Relaxed structures from a DFT study of P on Si's site near the interface of SiO2 on Si(001) (model 3)

They can include metastable forms and reference structures, such as a clean host or a free molecule. Learned potentials proposed many of the starting structures, and made any amorphous part.

A periodic cell (H12O138PSi265, net moment 1 μB), relaxed in HSE06:
416
Lattice="10.8886 10.8886 0 -10.8886 10.8886 0 0.5359 0.1607 30.0152" pbc="T T T"
O -8.27 8.279 0.042
O 2.833 8.18 0.176
O -2.557 2.701 0.276
Si -7.241 9.504 0.321
O -2.536 13.647 0.305
Si 1.681 7.088 0.627
Si 3.947 9.306 0.647
Si -6.466 14.978 0.646
Si 4.409 15.03 0.618
Si 1.589 18.006 0.582
Si 1.262 1.34 0.728
Si 1.301 12.167 0.722
Si -3.285 7.289 0.838
Si -1.702 9.091 0.764
Si -3.664 12.519 0.76
Si 7.249 12.457 0.787
Si -3.422 18.27 0.803
Si -1.745 20.007 0.77
Si -1.433 3.75 0.871
O -5.84 8.932 0.86
Si -1.41 14.697 0.865
Si 2.836 16.349 1.829
Si 2.841 5.399 1.864
Si -8.1 10.963 1.946
Si -2.485 5.465 2.048
Si 0.126 8.208 1.997
Si 5.588 8.204 1.969
Si 2.839 10.914 1.984
Si -2.544 16.422 2.006
Si 0.069 19.097 1.998
Si -5.09 8.1 2.062
Si -2.611 10.851 2.052
Si 8.295 10.853 2.119
Si -5.2 13.672 2.102
Si 5.674 13.678 2.054
Si 0.045 2.615 2.219
Si 0.087 13.522 2.186
Si 1.512 4.078 3.338
Si -6.641 6.766 3.269
Si 4.233 6.756 3.279
Si -9.422 9.571 3.335
Si -6.645 12.254 3.319
Si 4.235 12.284 3.328
Si 1.521 15.005 3.317
Si -3.899 4.152 3.423
Si -1.115 6.784 3.418
Si 1.479 9.568 3.37
Si 6.845 9.568 3.428
Si -3.896 15.072 3.426
Si -1.173 17.69 3.416
Si -3.957 9.569 3.478
Si 9.632 12.148 3.544
Si -1.257 12.157 3.48
Si -8.015 8.166 4.633
Si -5.315 5.471 4.739
Si -2.542 8.158 4.74
Si 2.871 8.151 4.655
Si -8.011 13.607 4.698
Si 2.873 13.644 4.696
Si 0.183 16.326 4.745
Si -5.318 16.371 4.748
Si -2.607 19.066 4.718
Si -2.592 2.731 4.783
Si 0.205 5.422 4.77
Si -10.729 10.839 4.823
Si -5.334 10.926 4.77
Si 0.147 10.861 4.805
Si 5.537 10.941 4.773
Si -2.581 13.624 4.751
Si -1.194 4.073 6.108
Si -3.939 6.825 6.092
Si 1.549 6.813 6.089
Si -6.695 9.521 6.064
Si -1.215 9.505 6.137
Si 4.187 9.524 6.07
Si -9.374 12.26 6.096
Si -3.959 12.287 6.109
Si 1.508 12.277 6.081
Si 6.921 12.278 6.127
Si -6.663 14.977 6.079
Si -1.193 14.962 6.094
Si 4.225 14.987 6.088
Si -3.954 17.722 6.105
Si 1.54 17.712 6.063
Si -1.245 20.387 6.123
Si -2.577 5.439 7.436
Si -5.317 8.188 7.44
Si -8.037 10.882 7.443
Si 2.843 10.892 7.436
Si -2.577 16.329 7.427
Si 0.145 19.031 7.439
Si 0.15 2.712 7.472
Si 2.884 5.45 7.461
Si 0.16 8.146 7.455
Si 5.566 8.197 7.453
Si -2.591 10.902 7.453
Si 8.296 10.899 7.463
Si -5.309 13.637 7.459
Si 0.149 13.609 7.466
Si 5.572 13.639 7.466
Si 2.874 16.353 7.451
Si 1.515 4.081 8.808
Si -1.21 6.787 8.793
Si 4.232 6.822 8.829
Si 1.49 9.53 8.806
Si -3.968 9.553 8.806
Si 6.92 9.554 8.817
Si -6.678 12.262 8.779
Si -1.228 12.253 8.827
Si 4.204 12.264 8.782
Si 9.66 12.25 8.834
Si -3.932 14.985 8.809
Si 1.513 14.976 8.803
Si 6.955 14.983 8.814
Si -1.211 17.671 8.79
Si 4.23 17.712 8.822
Si 1.482 20.412 8.797
Si -2.595 8.153 10.115
Si -2.593 19.038 10.117
Si 0.145 5.426 10.156
Si 2.849 8.186 10.179
Si -5.336 10.932 10.153
Si 0.134 10.878 10.173
Si 5.55 10.937 10.157
Si -8.009 13.613 10.165
Si -2.594 13.621 10.191
Si 2.875 13.618 10.165
Si 8.294 13.62 10.195
Si -5.28 16.344 10.174
Si 0.144 16.315 10.157
Si 5.603 16.345 10.172
Si 2.845 19.073 10.174
Si 0.136 21.762 10.174
Si -1.21 4.091 11.539
Si -3.922 6.817 11.524
Si 1.504 6.775 11.515
Si -1.261 9.496 11.484
Si 9.63 9.494 11.485
Si -6.697 9.589 11.514
Si 4.194 9.591 11.518
Si -9.366 12.24 11.506
Si 1.519 12.244 11.507
Si -4.009 12.289 11.541
Si 6.878 12.29 11.547
Si -6.637 14.976 11.525
Si -1.21 14.979 11.538
Si 4.249 14.977 11.527
Si -3.92 17.704 11.527
Si 1.504 17.662 11.517
Si 0.171 2.705 12.845
Si 0.071 8.091 12.825
Si -5.312 8.22 12.804
Si 5.579 8.221 12.806
Si -2.673 10.839 12.799
Si 8.218 10.839 12.8
Si 0.169 13.594 12.848
Si 0.072 18.98 12.828
Si 2.912 5.446 12.882
Si -2.568 5.454 12.911
Si -8.038 10.923 12.939
Si 2.85 10.926 12.939
Si -2.566 16.341 12.913
Si 2.911 16.334 12.885
Si -5.328 13.663 12.981
Si 5.559 13.666 12.984
Si 1.433 9.441 14.118
Si -1.289 12.201 14.051
Si 9.604 12.201 14.052
Si 1.434 20.33 14.122
Si 1.56 4.049 14.209
Si 4.277 6.891 14.19
Si -4.006 9.524 14.24
Si 6.884 9.524 14.24
Si 1.56 14.937 14.213
Si 4.278 17.778 14.191
Si -1.231 6.793 14.316
Si -3.923 15.049 14.329
Si 6.966 15.052 14.331
Si -1.232 17.683 14.319
Si -6.693 12.297 14.37
Si 4.193 12.3 14.373
Si -0.01 10.753 15.374
Si 10.881 10.754 15.38
Si 2.814 8.175 15.509
Si -2.513 13.56 15.508
Si 8.379 13.561 15.506
Si 2.815 19.062 15.51
Si 0.214 5.388 15.563
Si -5.13 5.762 15.643
Si 5.758 5.761 15.639
Si -2.643 8.188 15.632
Si 8.242 8.187 15.635
Si 0.213 16.277 15.564
Si 3.032 2.97 15.745
Si -5.31 10.899 15.662
Si 5.58 10.902 15.659
Si 3.028 13.857 15.755
O 1.05 0.879 16.111
O 1.05 11.775 16.093
Si -0.784 3.652 16.754
Si 4.206 4.63 16.846
Si -0.788 14.542 16.752
Si 1.781 6.561 16.867
Si -6.884 9.628 16.877
Si 4.003 9.634 16.872
Si -1.5 9.755 16.884
Si 9.386 9.755 16.884
Si -3.628 12.042 16.903
Si 7.262 12.044 16.899
Si 4.205 15.52 16.852
Si 1.781 17.449 16.868
Si 0.812 2.018 17.237
O 2.327 2.611 17.237
Si 0.802 12.903 17.228
O 2.318 13.494 17.244
Si -3.986 7.129 17.254
Si 6.892 7.128 17.253
O 3.003 5.609 17.401
O -2.549 10.91 17.41
O 8.341 10.913 17.409
O 3.002 16.499 17.405
H -7.795 10.562 17.592
H 3.091 10.57 17.584
H -1.203 4.05 18.109
O -5.883 14.898 18.119
H -1.204 14.937 18.11
O 5.005 14.902 18.126
O 1.05 7.2 18.172
O -0.909 8.988 18.206
O -4.144 12.896 18.194
O 6.743 12.898 18.188
O 1.048 18.091 18.17
O -0.91 19.88 18.207
Si -5.52 8.535 18.383
Si 5.353 8.531 18.382
O 0.263 12.121 18.538
O 0.299 1.255 18.566
O -3.35 4.455 18.905
O -1.346 6.442 18.95
Si -0.285 7.676 18.931
Si -4.595 14.294 18.867
Si 6.296 14.294 18.867
O -3.352 15.343 18.905
O -1.351 17.332 18.943
Si -0.288 18.565 18.929
Si -2.917 6.017 19.132
Si -2.922 16.907 19.126
O -4.922 9.82 19.235
O 5.972 9.802 19.239
O -6.117 7.515 19.532
O 4.725 7.521 19.523
Si 0.013 1.239 20.149
Si 0.004 12.128 20.128
O 0.152 8.129 20.42
O -5.077 14.001 20.363
O 5.82 13.994 20.364
O 0.151 19.014 20.417
O -1.577 12.073 20.524
O 9.312 12.054 20.504
O 0.639 2.594 20.728
O -3.18 6.305 20.723
Si -5.256 10.398 20.715
Si 5.638 10.382 20.719
O -10.206 10.768 20.738
O 0.678 10.774 20.721
O 4.653 11.658 20.747
O 0.655 13.49 20.661
O -3.187 17.204 20.714
O -6.244 11.671 20.754
O -7.658 13.839 21.023
O 3.241 13.823 21.025
Si -6.326 7.663 21.136
Si 4.535 7.657 21.131
Si -6.194 13.221 21.221
Si 4.706 13.206 21.218
O 1.571 4.953 21.444
Si 0.029 9.435 21.364
O -3.868 10.884 21.357
O 7.025 10.867 21.362
O 1.579 15.838 21.401
Si 0.033 20.313 21.371
O 3.016 7.253 21.498
O -5.987 9.2 21.534
O 4.904 9.186 21.538
O 3.044 18.125 21.478
Si 1.767 3.336 21.601
O -1.554 9.695 21.603
O 9.341 9.688 21.616
Si -2.312 11.121 21.622
Si 8.582 11.115 21.616
Si 1.766 14.219 21.566
O -5.361 6.699 21.991
O 5.498 6.667 21.958
Si -3.875 6.106 22.178
Si -3.896 16.99 22.161
Si 2.299 6.079 22.347
Si 2.328 16.943 22.313
O -3.929 4.55 22.643
O -3.926 15.434 22.624
O 5.223 13.373 22.744
O 0.759 9.178 22.771
O -5.689 13.4 22.75
O 0.766 20.034 22.771
O 1.532 2.812 23.106
O -2.166 11.785 23.078
O 8.741 11.808 23.056
O 1.485 13.691 23.06
O 3.462 16.097 23.098
O 3.436 5.268 23.159
O 1.293 6.716 23.432
O -3.145 6.943 23.359
O 1.356 17.578 23.427
O -3.2 17.837 23.354
Si -4.7 14.375 23.583
Si 6.196 14.357 23.586
H 1.975 3.234 23.846
H 1.926 14.092 23.814
Si 0.649 18.934 23.943
Si 0.644 8.097 23.96
O -0.88 18.585 24.229
O -0.889 7.822 24.31
O -3.691 13.436 24.421
O 7.217 13.435 24.426
Si -2.833 12.071 24.51
Si 8.1 12.084 24.501
Si 3.884 15.934 24.635
Si 3.916 5.111 24.68
Si -2.317 7.24 24.717
O -5.565 15.225 24.654
O 5.301 15.178 24.656
Si -2.322 18.088 24.689
O -3.773 10.804 24.943
O 7.194 10.802 24.949
O 1.377 8.656 25.267
O 2.703 15.023 25.28
O 3.988 17.373 25.333
O 1.31 19.507 25.28
O 2.754 4.198 25.357
O 4.066 6.556 25.363
O -2.135 5.847 25.535
O -1.611 12.295 25.541
O 9.34 12.334 25.505
O -2.193 16.688 25.508
O -5.536 8.749 25.604
O -3.014 8.371 25.662
O 7.959 8.36 25.652
O 5.448 8.817 25.753
H -8.063 10.561 25.847
Si -4.134 9.525 25.872
Si 6.892 9.548 25.937
H 2.857 10.612 25.872
O 0.792 2.655 26.202
O 0.737 13.528 26.192
Si -6.394 7.599 26.382
Si -8.764 9.413 26.428
Si 2.156 9.454 26.434
Si 4.545 7.655 26.45
Si -0.719 2.226 26.641
Si 2.017 14.417 26.612
Si 2.074 3.524 26.657
Si -0.766 13.094 26.654
O -1.511 3.61 26.966
Si -1.891 5.19 26.994
O -7.681 8.339 27.022
O -1.558 14.478 26.973
Si -1.935 16.059 26.977
O 3.242 8.4 27.057
O -7.702 13.459 27.343
O 3.128 13.503 27.339
O -4.248 10.12 27.4
O 6.935 10.173 27.44
O -5.576 15.037 27.431
O 5.325 15.016 27.416
O -5.491 6.809 27.484
O 1.105 9.983 27.549
O 5.389 6.829 27.571
O 1.618 15.648 27.567
O 1.093 20.843 27.555
O 1.666 4.715 27.659
O -0.661 5.997 27.703
O -5.36 12.356 27.73
O -0.711 16.887 27.664
O -3.266 5.367 27.82
O 5.369 12.319 27.77
O -3.285 16.259 27.833
O -0.588 12.048 27.887
O 10.328 12.059 27.864
Si -6.257 13.688 28.026
Si 4.578 13.704 28.02
Si -4.862 16.331 28.12
Si 6.036 16.326 28.078
Si 6.161 11.108 28.512
Si 0.563 16.392 28.534
Si 0.605 5.495 28.59
Si 0.134 10.761 28.58
Si 11.031 10.773 28.573
P -4.843 11.053 28.564
O -6.3 10.386 28.896
O -0.939 9.707 29.195
O 9.944 9.75 29.216
O 1.404 6.695 29.317
O 5.119 10.175 29.328
O 1.332 17.593 29.279
H -3.17 18.173 29.389
H -3.167 7.222 29.453
O 7.217 11.813 29.502
O -6.429 13.966 29.61
O 4.411 14.027 29.598
O 0.025 15.331 29.61
O 0.02 4.445 29.655
H 2.399 13.246 29.747
O -5.112 16.224 29.722
O 5.771 16.256 29.681
H 2.357 2.469 29.797
O 0.945 11.248 29.885
O -9.908 11.283 29.852

A periodic cell (H12O138PSi265, charge -1), relaxed in HSE06:
416
Lattice="10.8886 10.8886 0 -10.8886 10.8886 0 0.5359 0.1607 30.0152" pbc="T T T"
O 2.576 19.169 0.079
O 2.831 8.182 0.184
O -2.561 2.706 0.283
Si -7.271 9.494 0.318
Si -3.619 12.603 0.313
O -2.442 13.8 0.299
Si 1.678 7.087 0.639
Si 4.405 15.033 0.627
Si 1.561 17.999 0.59
Si 1.26 1.337 0.732
Si 3.946 9.304 0.658
Si 1.303 12.177 0.74
Si -6.438 14.938 0.674
Si -3.281 7.312 0.844
O -5.879 8.892 0.846
Si -1.726 9.145 0.787
Si 7.244 12.463 0.795
Si -3.418 18.263 0.816
Si -1.754 20.006 0.776
Si -1.436 3.756 0.879
Si -1.317 14.771 0.907
Si 2.824 16.347 1.834
Si 2.853 5.391 1.859
Si -8.083 10.978 1.947
Si -2.719 10.97 1.929
Si -2.487 5.478 2.048
Si 0.111 8.222 1.991
Si 5.588 8.199 1.975
Si 2.838 10.913 1.994
Si -5.093 13.577 2.001
Si -2.518 16.444 2.039
Si 0.056 19.101 2.014
Si -5.096 8.113 2.059
Si 8.292 10.857 2.123
Si 5.672 13.684 2.063
Si 0.047 2.622 2.221
Si 0.101 13.518 2.225
Si 1.517 4.085 3.339
Si -6.643 6.771 3.267
Si 4.23 6.75 3.281
Si -9.415 9.582 3.326
Si -6.606 12.287 3.285
Si 4.233 12.287 3.336
Si 1.532 15.002 3.339
Si -3.897 4.161 3.425
Si -1.116 6.794 3.419
Si -3.938 9.617 3.424
Si 1.471 9.566 3.372
Si 6.843 9.569 3.432
Si -1.307 12.136 3.435
Si -3.905 15.038 3.38
Si 9.632 12.153 3.545
Si -1.177 17.715 3.451
Si -8.016 8.172 4.63
Si -5.318 5.477 4.74
Si -2.559 8.181 4.711
Si 2.869 8.151 4.653
Si -5.331 10.932 4.745
Si -7.998 13.603 4.678
Si -2.581 13.625 4.731
Si 2.879 13.646 4.712
Si -5.304 16.352 4.72
Si -2.612 19.081 4.74
Si -2.592 2.735 4.784
Si 0.203 5.426 4.766
Si -10.725 10.843 4.82
Si 0.12 10.871 4.778
Si 5.537 10.943 4.777
Si 0.185 16.332 4.755
Si -1.193 4.078 6.107
Si -3.937 6.838 6.08
Si 1.548 6.814 6.087
Si -6.688 9.532 6.05
Si -1.223 9.508 6.121
Si 4.183 9.524 6.069
Si -9.368 12.268 6.086
Si -3.96 12.291 6.093
Si 1.492 12.272 6.069
Si 6.922 12.282 6.129
Si -6.66 14.977 6.064
Si -1.199 14.959 6.085
Si 4.232 14.991 6.096
Si -3.963 17.713 6.097
Si 1.543 17.719 6.066
Si -1.242 20.401 6.132
Si -2.58 5.447 7.428
Si -5.318 8.194 7.432
Si 0.153 8.15 7.444
Si 5.564 8.193 7.448
Si -8.035 10.885 7.433
Si -2.594 10.906 7.442
Si 2.833 10.894 7.428
Si -5.309 13.638 7.448
Si -2.579 16.329 7.421
Si 0.146 19.036 7.441
Si 0.152 2.714 7.466
Si 2.888 5.45 7.451
Si 8.297 10.908 7.469
Si 0.145 13.611 7.461
Si 5.575 13.642 7.472
Si 2.876 16.358 7.453
Si 1.517 4.083 8.801
Si -1.211 6.791 8.788
Si 4.229 6.822 8.826
Si 1.485 9.531 8.8
Si -3.968 9.558 8.799
Si 6.918 9.553 8.813
Si -6.677 12.265 8.772
Si -1.232 12.254 8.82
Si 4.198 12.264 8.777
Si 9.662 12.259 8.835
Si -3.935 14.986 8.803
Si 1.511 14.977 8.799
Si 6.958 14.989 8.814
Si -1.213 17.672 8.786
Si 4.233 17.718 8.82
Si 1.486 20.418 8.794
Si 0.144 5.428 10.15
Si -2.596 8.156 10.11
Si -5.337 10.935 10.148
Si -2.594 19.039 10.113
Si 2.845 8.187 10.174
Si 0.131 10.88 10.169
Si 5.546 10.937 10.152
Si -8.008 13.614 10.16
Si -2.596 13.622 10.186
Si 2.874 13.62 10.161
Si 8.294 13.626 10.197
Si -5.281 16.345 10.169
Si 0.142 16.316 10.153
Si 5.604 16.349 10.17
Si 2.845 19.077 10.172
Si 0.137 21.765 10.172
Si -1.209 4.096 11.537
Si -3.922 6.82 11.522
Si 1.502 6.776 11.512
Si -1.262 9.498 11.48
Si 9.629 9.496 11.481
Si -6.697 9.593 11.511
Si 4.191 9.591 11.514
Si -9.365 12.243 11.504
Si 1.518 12.244 11.503
Si -4.01 12.29 11.538
Si 6.876 12.291 11.543
Si -6.638 14.977 11.522
Si -1.212 14.98 11.534
Si 4.248 14.979 11.523
Si -3.921 17.704 11.524
Si 1.503 17.664 11.513
Si 0.172 2.708 12.843
Si 0.07 8.093 12.823
Si -5.312 8.223 12.802
Si 5.577 8.221 12.802
Si -2.674 10.841 12.797
Si 8.217 10.84 12.798
Si 0.168 13.595 12.844
Si 0.071 18.982 12.826
Si 2.911 5.447 12.879
Si -2.567 5.457 12.909
Si -8.038 10.926 12.937
Si 2.848 10.927 12.935
Si -2.568 16.342 12.909
Si 2.909 16.335 12.881
Si -5.33 13.664 12.979
Si 5.557 13.667 12.981
Si -1.29 12.201 14.05
Si 9.604 12.202 14.049
Si 1.432 9.442 14.117
Si 1.433 20.332 14.119
Si 1.561 4.051 14.208
Si 4.277 6.891 14.188
Si -4.007 9.525 14.239
Si 6.882 9.524 14.238
Si 1.559 14.936 14.209
Si 4.277 17.779 14.188
Si -1.231 6.796 14.315
Si -3.924 15.05 14.327
Si 6.966 15.052 14.327
Si -1.234 17.683 14.316
Si -6.694 12.298 14.37
Si 4.191 12.3 14.371
Si -0.011 10.754 15.374
Si 10.878 10.753 15.377
Si 2.814 8.176 15.508
Si -2.514 13.56 15.506
Si 8.379 13.562 15.502
Si 2.814 19.063 15.508
Si 0.213 5.389 15.562
Si -5.131 5.762 15.641
Si 5.758 5.761 15.639
Si -2.644 8.189 15.631
Si 8.238 8.184 15.634
Si 0.211 16.276 15.56
Si 3.03 2.97 15.746
Si -5.311 10.9 15.662
Si 5.579 10.901 15.658
Si 3.025 13.856 15.753
O 1.046 0.875 16.117
O 1.047 11.773 16.1
Si -0.785 3.652 16.751
Si 4.206 4.631 16.846
Si -0.79 14.543 16.751
Si 4.204 15.519 16.848
Si 1.781 6.561 16.866
Si -6.885 9.626 16.877
Si 4.005 9.631 16.875
Si -1.501 9.756 16.883
Si 9.384 9.753 16.88
Si -3.629 12.043 16.902
Si 7.262 12.044 16.895
Si 1.779 17.448 16.863
Si 0.809 2.018 17.238
O 2.324 2.61 17.238
Si 0.799 12.903 17.232
O 2.315 13.496 17.244
Si -3.988 7.129 17.252
Si 6.892 7.125 17.257
O 3.003 5.61 17.402
O -2.55 10.911 17.411
O 8.34 10.913 17.408
O 3.002 16.499 17.403
H -7.795 10.56 17.593
H 3.093 10.567 17.587
H -1.203 4.048 18.107
O -5.883 14.9 18.121
H -1.207 14.939 18.108
O 5.004 14.902 18.123
O 1.051 7.202 18.172
O -0.91 8.989 18.206
O -4.145 12.897 18.194
O 6.743 12.898 18.185
O 1.045 18.087 18.166
O -0.912 19.878 18.205
Si -5.521 8.533 18.382
Si 5.354 8.528 18.385
O 0.262 12.124 18.544
O 0.294 1.261 18.57
O -3.35 4.454 18.902
O -1.346 6.442 18.947
Si -0.285 7.677 18.93
Si -4.597 14.293 18.869
Si 6.295 14.293 18.863
O -3.354 15.342 18.913
O -1.352 17.331 18.948
Si -0.288 18.563 18.927
Si -2.917 6.017 19.129
Si -2.923 16.906 19.135
O -4.922 9.818 19.235
O 5.974 9.798 19.243
O -6.115 7.512 19.532
O 4.729 7.519 19.529
Si 0.003 12.128 20.135
Si 0.011 1.24 20.154
O 0.152 8.129 20.419
O -5.081 13.997 20.364
O 5.819 13.992 20.359
O 0.156 19.013 20.413
O -1.577 12.072 20.533
O 9.311 12.055 20.514
O 0.639 2.594 20.735
O -3.176 6.301 20.721
Si -5.256 10.394 20.717
Si 5.639 10.38 20.722
O -10.206 10.767 20.737
O 0.677 10.771 20.726
O 4.654 11.656 20.745
O 0.655 13.489 20.669
O -3.183 17.199 20.725
O -6.245 11.667 20.755
O -7.659 13.833 21.031
O 3.241 13.823 21.021
Si -6.322 7.657 21.137
Si 4.539 7.654 21.138
Si -6.194 13.216 21.226
Si 4.706 13.205 21.216
O 1.571 4.951 21.449
Si 0.028 9.431 21.368
O -3.868 10.881 21.357
O 7.025 10.866 21.367
O 1.577 15.835 21.412
Si 0.034 20.31 21.369
O 3.021 7.247 21.504
O -5.984 9.195 21.534
O 4.904 9.186 21.542
O 3.049 18.119 21.478
Si 1.767 3.334 21.61
O -1.555 9.691 21.603
O 9.34 9.681 21.608
Si -2.313 11.118 21.63
Si 8.583 11.108 21.622
Si 1.769 14.216 21.572
O -5.355 6.693 21.989
O 5.505 6.668 21.966
Si -3.868 6.1 22.178
Si -3.892 16.984 22.174
Si 2.332 16.941 22.32
Si 2.302 6.075 22.355
O -3.921 4.542 22.636
O -3.928 15.425 22.627
O 5.225 13.371 22.74
O 0.757 9.172 22.774
O -5.686 13.39 22.753
O 0.768 20.032 22.768
O 1.529 2.811 23.113
O -2.169 11.775 23.087
O 8.748 11.788 23.067
O 1.496 13.68 23.063
O 3.468 16.09 23.096
O 3.437 5.257 23.162
O 1.297 6.715 23.438
O -3.137 6.934 23.357
O 1.367 17.583 23.435
O -3.196 17.823 23.372
Si -4.699 14.365 23.591
Si 6.203 14.351 23.583
H 1.936 14.076 23.821
H 1.967 3.231 23.858
Si 0.653 18.938 23.948
Si 0.645 8.094 23.969
O -0.878 18.584 24.223
O -0.888 7.815 24.316
O -3.689 13.427 24.424
O 7.22 13.422 24.418
Si -2.834 12.059 24.524
Si 8.102 12.07 24.511
Si 3.891 15.922 24.634
Si 3.913 5.099 24.686
Si -2.319 7.235 24.723
O -5.567 15.215 24.657
O 5.313 15.175 24.651
Si -2.311 18.08 24.704
O -3.774 10.795 24.95
O 7.193 10.79 24.957
O 1.379 8.656 25.271
O 2.717 14.996 25.268
O 3.984 17.358 25.333
O 1.304 19.524 25.281
O 2.75 4.19 25.359
O 4.065 6.55 25.357
O -2.137 5.841 25.538
O -1.606 12.289 25.545
O 9.337 12.327 25.516
O -2.165 16.685 25.525
O -5.543 8.731 25.585
O -3.022 8.364 25.66
O 7.97 8.356 25.664
O 5.458 8.795 25.77
Si -4.148 9.516 25.883
H -8.056 10.56 25.864
H 2.876 10.595 25.877
Si 6.896 9.537 25.953
O 0.787 2.655 26.204
O 0.738 13.532 26.186
Si -6.399 7.59 26.378
Si -8.763 9.413 26.44
Si 2.165 9.444 26.445
Si 4.547 7.631 26.461
Si 2.016 14.421 26.609
Si -0.72 2.223 26.651
Si 2.071 3.52 26.667
Si -0.76 13.086 26.662
O -1.517 3.606 26.97
Si -1.893 5.187 27.001
O -7.691 8.32 27.014
O -1.55 14.47 26.98
Si -1.932 16.047 26.999
O 3.245 8.381 27.061
O -4.282 10.09 27.403
O 6.934 10.174 27.449
O -7.714 13.454 27.351
O 3.119 13.512 27.355
O -5.568 14.991 27.442
O 5.321 15.012 27.418
O -5.494 6.803 27.48
O 1.62 15.679 27.528
O 5.376 6.789 27.575
O 1.123 9.979 27.56
O 1.089 20.841 27.562
O 1.658 4.719 27.656
O -0.664 5.997 27.705
O -0.722 16.869 27.711
O -3.271 5.363 27.821
O -5.421 12.294 27.754
O 5.359 12.315 27.772
O -3.293 16.251 27.827
O -0.559 12.04 27.882
O 10.33 12.056 27.873
Si 4.573 13.702 28.028
Si -6.265 13.653 28.052
Si -4.869 16.292 28.132
Si 6.032 16.324 28.082
Si 6.155 11.109 28.521
Si 0.597 16.416 28.537
Si 0.603 5.498 28.596
Si 0.147 10.755 28.593
Si 11.028 10.768 28.586
P -4.915 10.984 28.599
O -6.4 10.309 28.849
O -0.917 9.696 29.2
O 9.936 9.746 29.218
O 1.355 17.651 29.233
O 1.405 6.694 29.323
O 5.117 10.174 29.336
H -3.166 18.157 29.403
H -3.159 7.224 29.461
O 7.21 11.823 29.505
O -6.47 13.964 29.624
O 4.418 14.023 29.606
O 0.014 4.445 29.655
O 0.178 15.385 29.682
O -5.112 16.199 29.731
O 5.764 16.256 29.684
H 2.322 2.464 29.781
H 2.408 13.258 29.774
O -9.921 11.271 29.872
O 0.961 11.257 29.89
